Simulation summary

With PBEsol, we obtain for Ti2Co5NiAl4 in I4/mmm an elastic modulus C33 of 273.1 GPa, an elastic modulus C44 of 111.4 GPa, a Poisson's ratio (Voigt–Reuss–Hill average) of 0.326, a longitudinal sound velocity vl (polycrystalline) of 6.685 km s⁻¹, an aggregate shear-wave velocity VS of 3.400 km s⁻¹ and a Debye temperature from elastic constants of 497.7 K.

With WC, we obtain for Ba2CdSe2F2 in P-4m2 (applied [100]–[001] shear of +2.4%) an elastic strain energy of 1.378 meV per atom and a σ_shear of 0.753 GPa.

With MACE-MPA-0 (machine-learned potential), we obtain for CuAg4Zn4 in I4/mmm a Voigt–Reuss–Hill shear modulus of 26.19 GPa, a Young's modulus (Voigt–Reuss–Hill average) of 71.30 GPa, an elastic modulus C11 of 120.2 GPa, an elastic modulus C12 of 53.12 GPa, an elastic modulus C13 of 79.41 GPa and an elastic modulus C33 of 108.0 GPa.

With PBEsol, we obtain for RuCu4Ni in Amm2 a V/N of 11.6 Å^3/atom.